DFT results

Calculations on the reaction Mo(PhEt)2* → Mo(PhEt)* + PhEt* on Mo(110) precovered with 1.1 PhEt per nm² (1.75 nm² cell, PhEt: ethylbenzene) with rev-vdW-DF2 (remark: this method missed its lab check on clean surfaces' barriers; any barrier to entering the layer is left out; only an estimate, as no saddle converged) yield an energy of the transition state relative to the gas-phase reactant of -0.71 eV.